formula; space group; functional; result
NbVO5; P4/nmm, tetragonal; G0W0+BSE; "binding energy of the first direct exciton 0.542 eV; refractive index at 589 nm including excitonic effects 2.394"
Mg2SnHgSe4; C2/m; DFT (r2SCAN); formation enthalpy -0.8 eV/atom